First-principles data

With r2SCAN with HSE06 band edges, we obtain for a molybdenum interstitial defect (Mo_i) in A-type La2O3 (remark: a lower state may be missing; less sure for a partly filled d or f shell; r2SCAN misplaces the host's 4f levels; the host's gap may be too narrow) a (+/0) donor level above the valence band of 3.94 eV and a donor ionization energy (+/0) of 1.34 eV.
Calculations on interstitial Cr in monoclinic HfO2 in P21/c with r2SCAN with HSE06 band edges (remark: a lower state may be missing; less sure for a partly filled d or f shell; the host's gap may be too narrow) yield a (2+/+) double donor level above the valence band of 3.62 eV, a (2+/+) double donor level below the conduction band of 2.06 eV, a (+/0) donor level above the valence band of 4.89 eV, a donor ionization energy (+/0) of 0.79 eV, an acceptor ionization energy (0/−) of 5.18 eV and a (0/−) acceptor level below the conduction band of 0.51 eV.
Calculations on the carbon-arsenic pair (CSi–AsSi) in diamond cubic Si in Fd-3m, No. 227 (ground-state structure at each charge state q) with r²SCAN (remark: the pair may not be bound) yield an acceptor ionization energy (0/−) of 0.63 eV, a pressure coefficient of the (0/-1) transition level relative to the valence band maximum of -4 meV/GPa and a pressure coefficient of E_C − ε(0/-1) of -13 meV/GPa.
Calculations on a molybdenum interstitial defect (Mo_i) in α-Ga2O3 in R-3c, No. 167 with G0W0@r2SCAN + r2SCAN relaxation energies (remark: a lower state may be missing; less sure for a partly filled d or f shell; an unsure finite-size correction; the host's gap may be too narrow; the guest may have taken a host atom's site; not converged with the cell's size; not checked against measurements) yield a (6+/5+) transition level above the valence band of 1.46 eV.
With G0W0@r2SCAN + r2SCAN+rVV10 relaxation energies, we obtain for a boron-on-hafnium substitution (BHf) in 1T-HfS2 (remark: not converged with the cell's size; not checked against measurements) a (+/−) transition level above the valence band of 0.53 eV.
With HISS, we obtain for a vacant silicon site (VSi) in β-Si3N4 (net magnetization 2 μB (q = 0), 1 μB (q = -1)) (remark: this method missed its lab check) an acceptor ionization energy (0/−) of 1.75 eV and a (0/−) acceptor level below the conduction band of 4.87 eV.
With r2SCAN+rVV10 + SOC, we obtain for substitutional defect As_In in an unsupported InSe sheet one monolayer thick (remark: such values missed their lab check) an acceptor ionization energy (0/−) of 2.04 eV, a (0/−) acceptor level below the conduction band of 0.01 eV, a (0/-1) transition level referenced to vacuum of -4.20 eV, a (−/2−) double acceptor level above the valence band of 2.52 eV, a (−/2−) double acceptor level below the conduction band of -0.47 eV and a (-1/-2) transition level referenced to vacuum of -3.72 eV.
With DD-r2SCAN, we obtain for P on C's site next to interstitial N in 4H-SiC in P63mc (in its lowest form at each charge) (remark: the pair may not be bound; its two charges lie on unlike sites or axes; not checked against measurements) a (2+/0) transition level above the valence band of 1.01 eV, a pressure coefficient of the (+2/0) transition level relative to the valence band maximum of 10 meV/GPa and a pressure coefficient of E_C − ε(+2/0) of -7 meV/GPa.
With HSE, we obtain for an indium-on-tungsten substitution (InW) in 2H-WS2 in P63/mmc, No. 194 (remark: not checked against measurements) an acceptor ionization energy (0/−) of 0.39 eV, a (0/−) acceptor level below the conduction band of 1.20 eV, a (−/2−) double acceptor level above the valence band of 1.13 eV and a (−/2−) double acceptor level below the conduction band of 0.46 eV.
With dielectric-dependent range-separated hybrid r2SCAN, we obtain for substitutional CH on the S site in a freestanding 2H-MoS2 monolayer (remark: such values missed their lab check) an acceptor ionization energy (0/−) of 0.89 eV, a (0/−) acceptor level below the conduction band of 1.86 eV and a (0/-1) transition level referenced to vacuum of -5.77 eV.
Calculations on a vacant oxygen site (VO) in InGaZnO4 in P2/m, No. 10 (ordered-cation cell, O site, neighbours 1 Ga + 3 In, d_avg = 2.15 Å, M = 0 μB (q = +2), M = 1 μB (q = +1), metastable at q = +1) with r²SCAN (remark: one charge is never the lowest (negative U); one charge would lose its carrier to a band; this method missed its lab check) yield a (2+/+) double donor level above the valence band of 1.80 eV and a (2+/+) double donor level below the conduction band of -0.01 eV.
With r²SCAN, we obtain for O on N's site next to O on N's site in wurtzite AlN in P63mc (in its lowest form at each charge) (remark: not checked against measurements) a (0/2−) transition level above the valence band of 4.89 eV, a pressure coefficient of the (0/-2) transition level relative to the valence band maximum of 15 meV/GPa and a pressure coefficient of E_C − ε(0/-2) of 27 meV/GPa.
With G0W0@r2SCAN + r2SCAN relaxation energies, we obtain for an aluminum interstitial defect (Al_i) in HfSiO4 in I41/amd, No. 141 (remark: a lower state may be missing; the guest may have taken a host atom's site; the carriers may be the host's own; a charge may not be stable; the host's gap may be too narrow; the carriers probably lie mostly on the host's atoms; not converged with the cell's size; not checked against measurements) a (−/3−) transition level above the valence band of 7.17 eV.
With HSEsol, we obtain for a calcium-on-gallium substitution (CaGa) in wurtzite GaN (ground-state structure at each charge state q) (remark: one charge would lose its carrier to a band; not checked against measurements) a (+/0) donor level above the valence band of 0.00 eV, a pressure coefficient of the (+1/0) transition level relative to the valence band maximum of -5 meV/GPa and a pressure coefficient of E_C − ε(+1/0) of 41 meV/GPa.
With dielectric-dependent range-separated hybrid r2SCAN, we obtain for a single Co atom adsorbed on a suspended 2H-WSe2 monolayer (remark: such values missed their lab check) a (+/0) donor level above the valence band of 1.39 eV, a donor ionization energy (+/0) of 1.18 eV and a (+1/0) transition level referenced to vacuum of -4.37 eV.
With DD-RSH-CAM, we obtain for a nitrogen interstitial defect (N_i) in α-quartz SiO2 in P3221, No. 154 (remark: a lower state may be missing; the host's gap may be too wide; this method missed its lab check) a (−/3−) transition level above the valence band of 8.46 eV and a (−/3−) transition level below the conduction band of 2.46 eV.
With DD-RSH-CAM, we obtain for a carbon interstitial defect (C_i) in 2H-MoTe2 (remark: a lower state may be missing; a charge may not be stable; this method missed its lab check) a (2+/+) double donor level above the valence band of 0.20 eV, a (2+/+) double donor level below the conduction band of 0.94 eV, a (+/0) donor level above the valence band of 0.28 eV and a donor ionization energy (+/0) of 0.86 eV.
Calculations on a vacant boron site (VB) in cubic BAs in F-43m, No. 216 (net magnetization 1 μB (q = -2), 0 μB (q = -3)) with HISS (remark: this method missed its lab check) yield a (2−/3−) triple acceptor level above the valence band of 1.76 eV and a (2−/3−) triple acceptor level below the conduction band of 0.39 eV.
With HSE, we obtain for a tin-on-lanthanum substitution (SnLa) in rhombohedral perovskite LaAlO3 (remark: r2SCAN misplaces the host's 4f levels; the host's gap may be too narrow; this method missed its lab check) a (+/−) transition level above the valence band of 2.39 eV and a (+/−) transition level below the conduction band of 3.02 eV.
Calculations on free-standing h-BN monolayer with an Hf adatom with r2SCAN+rVV10 (remark: such values missed their lab check) yield a (2+/+) double donor level above the valence band of -1.59 eV, a (+2/+1) transition level referenced to vacuum of -7.63 eV, a (+/0) donor level above the valence band of 1.70 eV, a (+1/0) transition level referenced to vacuum of -4.34 eV, an acceptor ionization energy (0/−) of 4.70 eV and a (0/-1) transition level referenced to vacuum of -1.34 eV.
Calculations on interstitial Na in α-SnO in P4/nmm with DD-RSH-CAM + a hydrogenic model with r2SCAN's band mass (remark: an unsure finite-size correction; a lower state may be missing; the host's gap may be too wide; this method missed its lab check) yield a (+/0) donor level above the valence band of 0.49 eV and a donor ionization energy (+/0) of 0.01 eV.
With DD-RSH-CAM, we obtain for an iron-on-aluminum substitution (FeAl) in alpha-Al2O3 in R-3c, No. 167 (remark: less sure for a partly filled d or f shell; the host's gap may be too wide; this method missed its lab check) a (+/0) donor level above the valence band of 1.52 eV, a donor ionization energy (+/0) of 8.46 eV, an acceptor ionization energy (0/−) of 5.83 eV and a (0/−) acceptor level below the conduction band of 4.15 eV.
With HSE, we obtain for a substitutional Mn atom in cubic diamond (C) (remark: less sure for a partly filled d or f shell; the host's gap may be too narrow; this method missed its lab check) a (+/0) donor level above the valence band of 1.38 eV, a donor ionization energy (+/0) of 3.92 eV, an acceptor ionization energy (0/−) of 3.10 eV and a (0/−) acceptor level below the conduction band of 2.20 eV.
With HSE, we obtain for N on O's site in amorphous In-Zn oxide (In:Zn = 5:1) (at an O site originally bonded to In at 2.04 Å, In at 2.11 Å, In at 2.15 Å) (remark: a learned potential made the glass; not checked against measurements, and a related check on crystals missed; one site in one model) a (+/−) transition level above the valence band of 1.17 eV.
With HSE, we obtain for a ruthenium interstitial defect (Ru_i) in baddeleyite (ZrO2) (remark: a lower state may be missing; less sure for a partly filled d or f shell; a charge may not be stable; an unsure finite-size correction; the carriers may be the host's own; the host's gap may be too narrow; this method missed its lab check) a (5+/4+) transition level above the valence band of 0.21 eV and a (5+/4+) transition level below the conduction band of 5.06 eV.
With HSE, we obtain for Cu on Hf's site in HfZrO4 in Pc (net spin 4 μB at charge +1 and 3 μB at charge 0) (remark: one charge is never the lowest (negative U); the same atoms are lower as another defect; the spin is unsure; the host itself traps this carrier about as well) a (+/0) donor level above the valence band of 0.50 eV and a donor ionization energy (+/0) of 5.12 eV.
With r2SCAN with HSE06 band edges + a polaron self-interaction correction, we obtain for a gallium-on-yttrium substitution (GaY) in YAl3N4 in Cm, No. 8 (ordered alloy) (remark: a charge may not be stable; the host's gap may be too narrow) a (+/0) donor level above the valence band of 0.50 eV and a donor ionization energy (+/0) of 3.21 eV.
With HSE06 + a hydrogenic model with r2SCAN's band mass, we obtain for a copper interstitial defect (Cu_i) in zincite (ZnO) (remark: a lower state may be missing; less sure for a partly filled d or f shell; the host's gap may be too narrow; this method missed its lab check) a (+/0) donor level above the valence band of 2.51 eV and a donor ionization energy (+/0) of 0.03 eV.
With r2SCAN+rVV10 + SOC, we obtain for a lone Au adatom on free-standing phosphorene-like (puckered) monolayer SnSe (remark: the same atoms are lower as another defect; an unsure charge correction; such values missed their lab check) a (−/2−) double acceptor level above the valence band of 1.79 eV, a (−/2−) double acceptor level below the conduction band of -0.48 eV and a (-1/-2) transition level referenced to vacuum of -2.86 eV.
Calculations on a gold-on-gallium substitution (AuGa) in CuAu-I GaAlAs2 (ordered alloy) with G0W0@r2SCAN + r2SCAN relaxation energies (remark: spin-orbit coupling matters here, and is left out; less sure for a partly filled d or f shell; not converged with the cell's size; not checked against measurements) yield a (−/2−) double acceptor level above the valence band of 1.08 eV.
With DD-RSH-CAM, we obtain for a silicon-on-aluminum substitution (SiAl) in α-AlF3 in R-3c, No. 167 (remark: the host's gap may be too wide; this method missed its lab check) a (+/−) transition level above the valence band of 12.60 eV and a (+/−) transition level below the conduction band of 2.92 eV.
With r2SCAN with HSE06 band edges, we obtain for Ti on Al's site in zinc-blende AlP in F-43m (remark: less sure for a partly filled d or f shell; a charge may not be stable; this method missed its lab check) an acceptor ionization energy (0/−) of 2.19 eV and a (0/−) acceptor level below the conduction band of 0.09 eV.